Computed values

Q: What does transition-state theory with Eckart tunneling on r2SCAN-D4//ωB97X-D3(BJ) give for the ligand-exchange pathway from SiHI$_{2}$CH$_{2}$CH$_{3}$ + Zn(C$_{2}$H$_{5}$)$_{2}$ to SiI$_{2}$(CH$_{2}$CH$_{3}$)$_{2}$ + ZnH(C$_{2}$H$_{5}$) in the gas phase (remark: not checked against measurements)?
A: The log10 of the rate constant in cm³ molecule⁻¹ s⁻¹ (100 °C, high-pressure limit) is -30.1, the log10 of the rate constant in cm³ molecule⁻¹ s⁻¹ (200 °C, high-pressure limit) is -27.3, the log10 of the rate constant in cm³ molecule⁻¹ s⁻¹ (300 °C, high-pressure limit) is -25.4 and the log10 of the rate constant in cm³ molecule⁻¹ s⁻¹ (400 °C, high-pressure limit) is -24.1.

Q: What does transition-state theory with Eckart tunneling on PBE0-D3(BJ)//ωB97X-D3(BJ) give for the gas-phase reaction In(CH$_{3}$O)(CH$_{3}$)$_{2}$ + CH$_{3}$OH → In(CH$_{3}$O)$_{2}$(CH$_{3}$) + CH$_{4}$ (remark: the same calculation in ωB97M-V missed its lab check on rates)?
A: The log10 of the rate constant in cm³ molecule⁻¹ s⁻¹ (100 °C, high-pressure limit) is -21.0, the log10 of the rate constant in cm³ molecule⁻¹ s⁻¹ (200 °C, high-pressure limit) is -19.8, the log10 of the rate constant in cm³ molecule⁻¹ s⁻¹ (300 °C, high-pressure limit) is -18.8 and the log10 of the rate constant in cm³ molecule⁻¹ s⁻¹ (400 °C, high-pressure limit) is -18.2.

Q: What does transition-state theory with Eckart tunneling on PBE0-D3(BJ)//ωB97X-D3(BJ) give for CuI + H$_{2}$O → CuH(OH)I (gas phase, oxidative addition) (remark: the same calculation in ωB97M-V missed its lab check on rates; part of the path wasn't followed, so the barrier may be higher; needs a change of spin, so may be far slower; may be far slower at low pressure; a path in another spin may be far faster)?
A: The log10 of the rate constant in cm³ molecule⁻¹ s⁻¹ (100 °C, triplet path, high-pressure limit) is -49.4, the log10 of the rate constant in cm³ molecule⁻¹ s⁻¹ (200 °C, triplet path, high-pressure limit) is -41.4, the log10 of the rate constant in cm³ molecule⁻¹ s⁻¹ (300 °C, triplet path, high-pressure limit) is -36.1 and the log10 of the rate constant in cm³ molecule⁻¹ s⁻¹ (400 °C, triplet path, high-pressure limit) is -32.4.

Q: What does transition-state theory with Eckart tunneling on ωB97M-V//ωB97X-D3(BJ) give for the gas-phase reaction WOF$_{3}$I + HI → WOF$_{2}$I$_{2}$ + HF (remark: this method missed its lab check on rates)?
A: The log10 of the rate constant in cm³ molecule⁻¹ s⁻¹ (100 °C, high-pressure limit) is -21.9, the log10 of the rate constant in cm³ molecule⁻¹ s⁻¹ (200 °C, high-pressure limit) is -20.2, the log10 of the rate constant in cm³ molecule⁻¹ s⁻¹ (300 °C, high-pressure limit) is -19.1 and the log10 of the rate constant in cm³ molecule⁻¹ s⁻¹ (400 °C, high-pressure limit) is -18.3.